[detailed balance with unit sticking on rev-vdW-DF2] iPr-dad adsorbed on Ni(111), iPr-dad: 1,4-diisopropyl-1,4-diazabutadiene (remark: this method missed its lab check on binding energies): lg(k_des/s⁻¹) at T = 200 °C = -8.1, lg(k_des/s⁻¹) at T = 300 °C = -3.2, lg(k_des/s⁻¹) at T = 400 °C = 0.2
[detailed balance with unit sticking on r²SCAN+rVV10//rev-vdW-DF2] Co(acac)2 adsorbed on Si-terminated CoSi2(111), acac: acetylacetonate (remark: the same calculation in rev-vdW-DF2 missed its lab check on binding energies; may be bound too weakly, as this method favours another spin): lg(k_des/s⁻¹) at T = 200 °C = -1.8, lg(k_des/s⁻¹) at T = 300 °C = 2.2, lg(k_des/s⁻¹) at T = 400 °C = 4.9
[detailed balance with unit sticking on r²SCAN+rVV10//rev-vdW-DF2] SiH₂I₂(ads) on Mo₃Si(110) with Si termination (remark: the same calculation in rev-vdW-DF2 missed its lab check on binding energies; some starts fell apart, so it may be short-lived): lg(k_des/s⁻¹) at T = 200 °C = -3.1, lg(k_des/s⁻¹) at T = 300 °C = 0.4, lg(k_des/s⁻¹) at T = 400 °C = 2.9
[detailed balance with unit sticking on optB88-vdW//rev-vdW-DF2] CH₂NH on Mo(321) (remark: the same calculation in rev-vdW-DF2 missed its lab check on binding energies): lg(k_des/s⁻¹) at T = 200 °C = -9.6, lg(k_des/s⁻¹) at T = 300 °C = -4.9, lg(k_des/s⁻¹) at T = 400 °C = -1.6
[detailed balance with unit sticking on RPBE//rev-vdW-DF2] CH₃ on Ru(101̄5) (remark: the same calculation in rev-vdW-DF2 missed its lab check on binding energies): lg(k_des/s⁻¹) at T = 200 °C = -5.5, lg(k_des/s⁻¹) at T = 300 °C = -1.7, lg(k_des/s⁻¹) at T = 400 °C = 0.9
[detailed balance with unit sticking on r²SCAN+rVV10//rev-vdW-DF2] CH₂C(NH₂)NH₂ on Ni/Si-terminated NiSi(111) (remark: the same calculation in rev-vdW-DF2 missed its lab check on binding energies): lg(k_des/s⁻¹) at T = 200 °C = -8.4, lg(k_des/s⁻¹) at T = 300 °C = -3.7, lg(k_des/s⁻¹) at T = 400 °C = -0.5
[detailed balance with unit sticking on optB88-vdW//rev-vdW-DF2] CH3CCH adsorbed on Si/Ti-terminated C54-TiSi2(131) (axes a < b < c) (remark: the same calculation in rev-vdW-DF2 missed its lab check on binding energies): lg(k_des/s⁻¹) at T = 200 °C = -10.7, lg(k_des/s⁻¹) at T = 300 °C = -5.8, lg(k_des/s⁻¹) at T = 400 °C = -2.3
[detailed balance with unit sticking on rev-vdW-DF2] CH₃C(O)CHCCH₂ adsorbate on PtSi(011) with Si termination, indexed with axes b < a < c (remark: this method missed its lab check on binding energies): lg(k_des/s⁻¹) at T = 200 °C = -14.2, lg(k_des/s⁻¹) at T = 300 °C = -8.3, lg(k_des/s⁻¹) at T = 400 °C = -4.1
[detailed balance with unit sticking on rev-vdW-DF2] atomic I on Rh(111) (remark: this method missed its lab check on binding energies): lg(k_des/s⁻¹) at T = 200 °C = -21.5, lg(k_des/s⁻¹) at T = 300 °C = -15.3, lg(k_des/s⁻¹) at T = 400 °C = -10.9
[detailed balance with unit sticking on rev-vdW-DF2] Al(CH₃)Cl₂(ads) on RuAl(100) with Al termination (remark: this method missed its lab check on binding energies): lg(k_des/s⁻¹) at T = 200 °C = -4.9, lg(k_des/s⁻¹) at T = 300 °C = -1.0, lg(k_des/s⁻¹) at T = 400 °C = 1.8
[detailed balance with unit sticking on r²SCAN+rVV10//rev-vdW-DF2] Ti(N(CH3)2)3Cp adsorbed on Al-terminated γ-TiAl(110) (remark: the same calculation in rev-vdW-DF2 missed its lab check on binding energies; the slab's lower magnetic state isn't used): lg(k_des/s⁻¹) at T = 200 °C = 9.1, lg(k_des/s⁻¹) at T = 300 °C = 11.0, lg(k_des/s⁻¹) at T = 400 °C = 12.3
[detailed balance with unit sticking on rev-vdW-DF2] Al(CH₃)₂F(ads) on Al₃Ta(110) with Al termination (remark: this method missed its lab check on binding energies): lg(k_des/s⁻¹) at T = 200 °C = 2.5, lg(k_des/s⁻¹) at T = 300 °C = 5.2, lg(k_des/s⁻¹) at T = 400 °C = 7.1
[detailed balance with unit sticking on r²SCAN+rVV10//rev-vdW-DF2] SiF3CH3 adsorbed on Si-terminated NbSi2(10-12) (remark: the same calculation in rev-vdW-DF2 missed its lab check on binding energies): lg(k_des/s⁻¹) at T = 200 °C = 12.4, lg(k_des/s⁻¹) at T = 300 °C = 12.8, lg(k_des/s⁻¹) at T = 400 °C = 13.1
[detailed balance with unit sticking on rev-vdW-DF2] Al(CH3CH(CH2)CH3)2(N(CH3)2) adsorbed on Al/Sc-terminated Al3Sc(111) (remark: this method missed its lab check on binding energies): lg(k_des/s⁻¹) at T = 200 °C = -1.1, lg(k_des/s⁻¹) at T = 300 °C = 2.5, lg(k_des/s⁻¹) at T = 400 °C = 5.1
[detailed balance with unit sticking on rev-vdW-DF2] SiCl₃CH₃ on Cu(111) (remark: this method missed its lab check on binding energies): lg(k_des/s⁻¹) at T = 200 °C = 12.3, lg(k_des/s⁻¹) at T = 300 °C = 12.8, lg(k_des/s⁻¹) at T = 400 °C = 13.2
[detailed balance with unit sticking on rev-vdW-DF2] HCl adsorbed on Co/Si-terminated CoSi(100) (remark: this method missed its lab check on binding energies): lg(k_des/s⁻¹) at T = 200 °C = 10.0, lg(k_des/s⁻¹) at T = 300 °C = 10.7, lg(k_des/s⁻¹) at T = 400 °C = 11.2
[detailed balance with unit sticking on optB88-vdW//rev-vdW-DF2] AlH2(EtCp) adsorbed on Al/Ni-terminated NiAl(110) (remark: the same calculation in rev-vdW-DF2 missed its lab check on binding energies; some starts fell apart, so it may be short-lived): lg(k_des/s⁻¹) at T = 200 °C = -4.9, lg(k_des/s⁻¹) at T = 300 °C = -1.1, lg(k_des/s⁻¹) at T = 400 °C = 1.6
[detailed balance with unit sticking on optB88-vdW//rev-vdW-DF2] surface-bound MoOCl₂ on (101̄1)-oriented hexagonal MoSi₂ with silicon termination (remark: the same calculation in rev-vdW-DF2 missed its lab check on binding energies): lg(k_des/s⁻¹) at T = 200 °C = -26.2, lg(k_des/s⁻¹) at T = 300 °C = -18.3, lg(k_des/s⁻¹) at T = 400 °C = -12.8
[detailed balance with unit sticking on optB88-vdW//rev-vdW-DF2] ZrCl3 adsorbed on Si-terminated ZrSi2(021) (axes c < a < b) (remark: the same calculation in rev-vdW-DF2 missed its lab check on binding energies): lg(k_des/s⁻¹) at T = 200 °C = -17.4, lg(k_des/s⁻¹) at T = 300 °C = -11.3, lg(k_des/s⁻¹) at T = 400 °C = -7.0
[detailed balance with unit sticking on r²SCAN+rVV10//rev-vdW-DF2] adsorbed CH₃CH(CH₃)CH₃ on Si-terminated tetragonal WSi₂(112) (remark: the same calculation in rev-vdW-DF2 missed its lab check on binding energies): lg(k_des/s⁻¹) at T = 200 °C = 11.5, lg(k_des/s⁻¹) at T = 300 °C = 12.1, lg(k_des/s⁻¹) at T = 400 °C = 12.4
[detailed balance with unit sticking on optB88-vdW//rev-vdW-DF2] HN(CH₃)₂ on Al/Co-terminated CoAl(110) (remark: the same calculation in rev-vdW-DF2 missed its lab check on binding energies): lg(k_des/s⁻¹) at T = 200 °C = 6.6, lg(k_des/s⁻¹) at T = 300 °C = 8.4, lg(k_des/s⁻¹) at T = 400 °C = 9.6
[detailed balance with unit sticking on RPBE//rev-vdW-DF2] CH₂CHCCH on Ir(211) (remark: the same calculation in rev-vdW-DF2 missed its lab check on binding energies): lg(k_des/s⁻¹) at T = 200 °C = -10.1, lg(k_des/s⁻¹) at T = 300 °C = -4.9, lg(k_des/s⁻¹) at T = 400 °C = -1.3
[detailed balance with unit sticking on RPBE//rev-vdW-DF2] CH₃OH adsorbate on IrSi(011) with Si termination, indexed with axes b < a < c (remark: the same calculation in rev-vdW-DF2 missed its lab check on binding energies): lg(k_des/s⁻¹) at T = 200 °C = 13.0, lg(k_des/s⁻¹) at T = 300 °C = 13.5, lg(k_des/s⁻¹) at T = 400 °C = 13.9
[detailed balance with unit sticking on rev-vdW-DF2] SiBr₃CH₃ on W(110) (remark: this method missed its lab check on binding energies): lg(k_des/s⁻¹) at T = 200 °C = 7.2, lg(k_des/s⁻¹) at T = 300 °C = 8.8, lg(k_des/s⁻¹) at T = 400 °C = 9.8